DFT results

Al1 Co1 Mn2 (F-43m), germanium-for-cobalt substitution (Ge(Co)), 1 out of 8 | HSE06 | theoretical E_LUMO − E_HOMO: 0.000 eV